Simulation summary

[LAK on r²SCAN geometries] InP (F-43m) with As on 1.56% of the P sites (3.1×10²⁰ cm⁻³), periodic array of neutral dopants, at the undoped r2SCAN+rVV10 lattice, no spin-orbit coupling (remark: not checked against measurements): band velocity relative to the undoped band's (corrected for the array's band folding, conduction band, at the level that one electron per dopant would reach) = 1, spectral weight kept by the unfolded band (conduction band, at the level that one electron per dopant would reach) = 100 %, share of the band on As (conduction band, at the level that one electron per dopant would reach) = 0.5 %, share of the band on the replaced atom before doping (conduction band, at the level that one electron per dopant would reach) = 0.6 %
[HSE06 on r²SCAN geometries] Pmc21 MgZnO₂ doped with 2.6×10^21 cm^-3 Ge on Zn sites (12.5% substitution), chemically ordered alloy, neutral supercell dopants, host r2SCAN lattice constants, m site symmetry, SOC neglected (remark: not checked against measurements; the host is distorted throughout the cell; another form is close in energy, and other methods may prefer it): band velocity relative to the undoped band's (corrected for the array's band folding, conduction band, at the level that one electron per dopant would reach) = 0.79, spectral weight kept by the unfolded band (conduction band, at the level that one electron per dopant would reach) = 78 %, share of the band on Ge (conduction band, at the level that one electron per dopant would reach) = 7.6 %, share of the band on the replaced atom before doping (conduction band, at the level that one electron per dopant would reach) = 3.9 %
[TASK on r²SCAN geometries] GaAlAs2 (P-4m2) with C on 6.25% of the Al sites (6.8×10²⁰ cm⁻³), ordered alloy, periodic array of neutral dopants, at the undoped r2SCAN lattice, no spin-orbit coupling (remark: not checked against measurements): band velocity relative to the undoped band's (corrected for the array's band folding, conduction band, at the level that one electron per dopant would reach) = 0.90, spectral weight kept by the unfolded band (conduction band, at the level that one electron per dopant would reach) = 78 %, share of the band on C (conduction band, at the level that one electron per dopant would reach) = 5.8 %, share of the band on the replaced atom before doping (conduction band, at the level that one electron per dopant would reach) = 0.7 %
[DFT (r2SCAN)] Al-substituted ZnTe (F-43m, Zn-site dopant fraction 6.25%, dopant concentration 1.1×10²¹ cm⁻³), ordered neutral dopants, r2SCAN+rVV10 lattice parameters of the pristine host, spin-orbit coupling neglected (remark: not checked against measurements): band velocity relative to the undoped band's (corrected for the array's band folding, at the Fermi surface) = 0.99, spectral weight kept by the unfolded band (at the Fermi surface) = 90 %, share of the band on Al (at the Fermi surface) = 9.1 %, share of the band on the replaced atom before doping (at the Fermi surface) = 3.5 %
[TASK on r²SCAN geometries] cubic diamond (Fd-3m) with 3.12% substitution of C by Sb (dopant density 5.5×10²¹ cm⁻³), neutral dopants on a regular lattice, r2SCAN cell of the dopant-free crystal, SOC off (remark: not checked against measurements): band velocity relative to the undoped band's (corrected for the array's band folding, at the Fermi surface) = 0.91, spectral weight kept by the unfolded band (at the Fermi surface) = 83 %, share of the band on Sb (at the Fermi surface) = 18 %, share of the band on the replaced atom before doping (at the Fermi surface) = 3.1 %
[HSE06 on r²SCAN geometries] InAlP₂ (P-4m2) at a substitutional Mg doping level of 1.4×10²¹/cm³ (12.5% of In positions), ordered alloy, neutral dopants in a periodic supercell, undoped r2SCAN lattice parameters, without SOC (remark: not checked against measurements): band velocity relative to the undoped band's (corrected for the array's band folding, at the Fermi surface) = 0.94, spectral weight kept by the unfolded band (at the Fermi surface) = 92 %, share of the band on Mg (at the Fermi surface) = 1.1 %, share of the band on the replaced atom before doping (at the Fermi surface) = 2.2 %
[LAK on r²SCAN geometries] La-substituted InGaZnO₄ (R3m, 11.1% of the In sublattice, 1.4×10²¹ cm⁻³), Ga/Zn layer-ordered crystal, periodic neutral dopants, pristine r2SCAN cell, no SOC (remark: not checked against measurements): band velocity relative to the undoped band's (corrected for the array's band folding, conduction band, at the level that one electron per dopant would reach) = 1.01, spectral weight kept by the unfolded band (conduction band, at the level that one electron per dopant would reach) = 94 %, share of the band on La (conduction band, at the level that one electron per dopant would reach) = 0.4 %, share of the band on the replaced atom before doping (conduction band, at the level that one electron per dopant would reach) = 2.9 %
[r²SCAN on r²SCAN+rVV10 geometries] 2H-MoS2 (P63/mmc) with Sb on 1% of the S sites (3.7×10²⁰ cm⁻³), bulk layered crystal, periodic array of neutral dopants, at the undoped r2SCAN+rVV10 lattice, no spin-orbit coupling (remark: not checked against measurements): band velocity relative to the undoped band's (corrected for the array's band folding, at the Fermi surface) = 0.92, spectral weight kept by the unfolded band (at the Fermi surface) = 89 %, share of the band on Sb (at the Fermi surface) = 3.3 %, share of the band on the replaced atom before doping (at the Fermi surface) = 0.3 %
[DFT (r2SCAN)] 4H-SiC (P63mc) with Pb on 2.78% of the Si sites (1.3×10²¹ cm⁻³), periodic array of neutral dopants, site beside 4 C (hexagonal), at the undoped r2SCAN lattice, site symmetry 3m, no spin-orbit coupling (remark: not checked against measurements; another form is close in energy, and other methods may prefer it): band velocity relative to the undoped band's (corrected for the array's band folding, conduction band, at the level that one electron per dopant would reach) = 0.99, spectral weight kept by the unfolded band (conduction band, at the level that one electron per dopant would reach) = 91 %, share of the band on Pb (conduction band, at the level that one electron per dopant would reach) = 1.9 %, share of the band on the replaced atom before doping (conduction band, at the level that one electron per dopant would reach) = 1.9 %
[DFT (r2SCAN)] β-Ga2O3 (C2/m) with La on 1.67% of the Ga sites (6.3×10²⁰ cm⁻³), periodic array of neutral dopants, site beside 6 O, at the undoped r2SCAN lattice, no spin-orbit coupling (remark: not checked against measurements): band velocity relative to the undoped band's (corrected for the array's band folding, conduction band, at the level that one electron per dopant would reach) = 0.99, spectral weight kept by the unfolded band (conduction band, at the level that one electron per dopant would reach) = 96 %, share of the band on La (conduction band, at the level that one electron per dopant would reach) = 0.2 %, share of the band on the replaced atom before doping (conduction band, at the level that one electron per dopant would reach) = 0.9 %
[TASK on r²SCAN geometries] heavily Sb-doped Si₃Ge (P-4m2) with 1.04% substitution on the Si sublattice (3.8×10²⁰ cm⁻³), chemically ordered alloy, supercell of neutral dopants, mm2 dopant site with 2 Si and 2 Ge nearest neighbors, lattice constants from undoped r2SCAN, SOC not included (remark: not checked against measurements; another form is close in energy, and other methods may prefer it): band velocity relative to the undoped band's (corrected for the array's band folding, at the Fermi surface) = 1, spectral weight kept by the unfolded band (at the Fermi surface) = 99 %, share of the band on Sb (at the Fermi surface) = 2.5 %, share of the band on the replaced atom before doping (at the Fermi surface) = 0.7 %
[DFT (r2SCAN)] InAlP₂ (P-4m2) at a substitutional Si doping level of 1.4×10²¹/cm³ (12.5% of In positions), ordered alloy, neutral dopants in a periodic supercell, undoped r2SCAN lattice parameters, without SOC (remark: not checked against measurements): band velocity relative to the undoped band's (corrected for the array's band folding, at the Fermi surface) = 0.99, spectral weight kept by the unfolded band (at the Fermi surface) = 84 %, share of the band on Si (at the Fermi surface) = 8.2 %, share of the band on the replaced atom before doping (at the Fermi surface) = 5.8 %
[LAK on r²SCAN geometries] F-43m AlP containing 7.6×10²⁰ cm⁻³ of Si_Al defects (3.12% of Al sites), neutral dopants on a regular lattice, r2SCAN cell of the dopant-free crystal, SOC off (remark: not checked against measurements): band velocity relative to the undoped band's (corrected for the array's band folding, at the Fermi surface) = 0.94, spectral weight kept by the unfolded band (at the Fermi surface) = 89 %, share of the band on Si (at the Fermi surface) = 7.1 %, share of the band on the replaced atom before doping (at the Fermi surface) = 1.7 %
[r²SCAN on r²SCAN+rVV10 geometries] 2H-MoTe₂ (P63/mmc) with a substitutional Re_Mo density of 4.1×10²⁰ cm⁻³ (3.12% of the Mo sublattice), bulk layered, fixed cell of the undoped crystal (r2SCAN+rVV10), periodic neutral dopants, C2v site, SOC excluded (remark: not checked against measurements; another form is close in energy, and other methods may prefer it): band velocity relative to the undoped band's (corrected for the array's band folding, conduction band, at the level that one electron per dopant would reach) = 0.97, spectral weight kept by the unfolded band (conduction band, at the level that one electron per dopant would reach) = 88 %, share of the band on Re (conduction band, at the level that one electron per dopant would reach) = 4.1 %, share of the band on the replaced atom before doping (conduction band, at the level that one electron per dopant would reach) = 2.3 %
[LAK on r²SCAN geometries] MgZnO₂ (Pmc2₁) with Sn replacing 3.12% of the Zn atoms, a dopant density of 6.6×10²⁰ cm⁻³, ordered alloy, neutral dopants in a periodic supercell, undoped r2SCAN lattice parameters, without SOC (remark: not checked against measurements): band velocity relative to the undoped band's (corrected for the array's band folding, conduction band, at the level that one electron per dopant would reach) = 0.93, spectral weight kept by the unfolded band (conduction band, at the level that one electron per dopant would reach) = 82 %, share of the band on Sn (conduction band, at the level that one electron per dopant would reach) = 3.3 %, share of the band on the replaced atom before doping (conduction band, at the level that one electron per dopant would reach) = 1.0 %
[TASK on r²SCAN geometries] rutile GeO2 (P42/mnm) with Mo on 6.25% of the Ge sites (2.2×10²¹ cm⁻³), periodic array of neutral dopants, at the undoped r2SCAN lattice, no spin-orbit coupling (remark: not checked against measurements): band velocity relative to the undoped band's (corrected for the array's band folding, conduction band, at the level that one electron per dopant would reach) = 1, spectral weight kept by the unfolded band (conduction band, at the level that one electron per dopant would reach) = 88 %, share of the band on Mo (conduction band, at the level that one electron per dopant would reach) = 2.8 %, share of the band on the replaced atom before doping (conduction band, at the level that one electron per dopant would reach) = 3.5 %
[TASK on r²SCAN geometries] heavily Si-doped GaAlAs₂ (P-4m2) with 3.12% substitution on the Al sublattice (3.4×10²⁰ cm⁻³), ordered alloy, neutral dopants in a periodic supercell, undoped r2SCAN lattice parameters, without SOC (remark: not checked against measurements): band velocity relative to the undoped band's (corrected for the array's band folding, at the Fermi surface) = 0.98, spectral weight kept by the unfolded band (at the Fermi surface) = 93 %, share of the band on Si (at the Fermi surface) = 2.3 %, share of the band on the replaced atom before doping (at the Fermi surface) = 0.3 %
[LAK on r²SCAN geometries] heavily As-doped Si₃Ge (P-4m2) with 0.521% substitution on the Si sublattice (1.9×10²⁰ cm⁻³), chemically ordered alloy, supercell of neutral dopants, mm2 dopant site with 2 Si and 2 Ge nearest neighbors, lattice constants from undoped r2SCAN, SOC not included (remark: not checked against measurements; another form is close in energy, and other methods may prefer it): band velocity relative to the undoped band's (corrected for the array's band folding, at the Fermi surface) = 0.97, spectral weight kept by the unfolded band (at the Fermi surface) = 95 %, share of the band on As (at the Fermi surface) = 1.8 %, share of the band on the replaced atom before doping (at the Fermi surface) = 0.4 %
[r²SCAN on r²SCAN+rVV10 geometries] 2H-MoTe2 (P63/mmc) with W on 4.17% of the Mo sites (5.4×10²⁰ cm⁻³), bulk layered crystal, periodic array of neutral dopants, at the undoped r2SCAN+rVV10 lattice, no spin-orbit coupling (remark: not checked against measurements): band velocity relative to the undoped band's (corrected for the array's band folding, conduction band, at the level that one electron per dopant would reach) = 1, spectral weight kept by the unfolded band (conduction band, at the level that one electron per dopant would reach) = 99 %, share of the band on W (conduction band, at the level that one electron per dopant would reach) = 1.7 %, share of the band on the replaced atom before doping (conduction band, at the level that one electron per dopant would reach) = 3.1 %
[LAK on r²SCAN geometries] germanium (space group Fd-3m) substitutionally doped with zinc to 3.4×10²⁰ atoms/cm³ (0.781 atomic percent), regularly spaced neutral dopants, constrained to the pristine r2SCAN cell, no SO coupling, CBM assigned to the L point (remark: not checked against measurements; the mass is rough, as the band is strongly mixed): band velocity relative to the undoped band's (corrected for the array's band folding, at the Fermi surface) = 0.93
[HSE06 on r²SCAN geometries] cubic SrTiO₃ (Pm-3m) doped with Sn on 6.25% of the Ti sites (1.0×10²¹ cm⁻³), neutral dopants on a regular lattice, r2SCAN cell of the dopant-free crystal, SOC off (remark: not checked against measurements; forms that distort the whole host were lower): band velocity relative to the undoped band's (corrected for the array's band folding, conduction band, at the level that one electron per dopant would reach) = 1, spectral weight kept by the unfolded band (conduction band, at the level that one electron per dopant would reach) = 72 %, share of the band on Sn (conduction band, at the level that one electron per dopant would reach) = 0.0 %, share of the band on the replaced atom before doping (conduction band, at the level that one electron per dopant would reach) = 6.0 %
[LAK on r²SCAN geometries] aluminum-doped Ga₂O₃ in the α (R-3c) phase (Al on 3.12% of Ga sites, 1.3×10²¹ Al atoms per cm³), neutral dopants on a regular lattice, r2SCAN cell of the dopant-free crystal, SOC off (remark: not checked against measurements): band velocity relative to the undoped band's (corrected for the array's band folding, conduction band, at the level that one electron per dopant would reach) = 0.99, spectral weight kept by the unfolded band (conduction band, at the level that one electron per dopant would reach) = 99 %, share of the band on Al (conduction band, at the level that one electron per dopant would reach) = 0.4 %, share of the band on the replaced atom before doping (conduction band, at the level that one electron per dopant would reach) = 1.7 %
[LAK on r²SCAN geometries] MgZnO₂ (Pmc2₁) with Mo replacing 3.12% of the Mg atoms, a dopant density of 6.6×10²⁰ cm⁻³, ordered alloy, periodic array of neutral dopants, at the undoped r2SCAN lattice, site symmetry 1, no spin-orbit coupling (remark: not checked against measurements; another form is close in energy, and other methods may prefer it): band velocity relative to the undoped band's (corrected for the array's band folding, at the Fermi surface) = 0.96, spectral weight kept by the unfolded band (at the Fermi surface) = 95 %, share of the band on Mo (at the Fermi surface) = 4.1 %, share of the band on the replaced atom before doping (at the Fermi surface) = 0.3 %
[LAK on r²SCAN geometries] cubic BN (F-43m) with Si on 1.56% of the B sites (1.3×10²¹ cm⁻³), periodic array of neutral dopants, at the undoped r2SCAN lattice, no spin-orbit coupling (remark: not checked against measurements): band velocity relative to the undoped band's (corrected for the array's band folding, at the Fermi surface) = 0.99, spectral weight kept by the unfolded band (at the Fermi surface) = 95 %, share of the band on Si (at the Fermi surface) = 7.1 %, share of the band on the replaced atom before doping (at the Fermi surface) = 1.0 %